Computed values

We ran DFT-PBE on La2ScTaO7 [Cmmm] (remark: doubtful) and found that its electron effective mass m* is 1.94 m_0.
When ScIn3O6 [Cm] is calculated with DFT-PBEsol, the electron effective mass m* is 0.25 m_0.
When InAl3P2As2 [R3m] (-2.25% biaxial strain in the (0001) plane, other dimensions held) is calculated with DFT-PBE, the electron effective mass m* is 0.33 m_0.
When LaFeGa2O6 [I-42m] is calculated with DFT-PBE, the electron effective mass m* is 1.72 m_0.
When HfZr3O8 [Amm2] (-1% biaxial strain in the (010) plane) is calculated with DFT-PBE, the electron effective mass m* is 0.79 m_0.
When Sc3BAlN5 [Cm] is calculated with DFT-PBE, the electron effective mass m* is 0.55 m_0.
When GaAl6As7 [R3m] is calculated with DFT-r2SCAN, the electron effective mass m* is 0.12 m_0.
When PbGe2Te3 [Immm] is calculated with DFT-r2SCAN, the electron effective mass m* is 0.08 m_0.
When GaAlN2 [Pmn21] (+0.8% biaxial strain in the (001) plane) is calculated with DFT (LDA), the electron effective mass m* is 0.25 m_0.
We ran DFT-PBEsol on ScBiIn2O6 [P-3m1] and found that its electron effective mass m* is 0.41 m_0.
We ran DFT-PBEsol on BaSrTi2O6 (BST 50/50) [Pmm2] (+2.25% uniaxial strain along [100], other dimensions held) and found that its electron effective mass m* is 0.59 m_0.
We ran DFT-PBEsol on K2Pb2PSb [P3m1] (remark: doubtful: the gap is so narrow that the bands may be inverted) and found that its electron effective mass m* is 0.26 m_0.
When SnSiO4 [P2] (-2% uniaxial strain along [010]) is calculated with mBJ, the electron effective mass m* is 0.65 m_0.
We ran TPSS on YAl3O6 [R3] and found that its electron effective mass m* is 0.42 m_0.
We ran mBJ on α-SnCN2H5I3 [Amm2] and found that its electron effective mass m* is 0.25 m_0.
We ran GLLB-SC on MgCd3Zn2S6 [P3m1] and found that its electron effective mass m* is 0.21 m_0.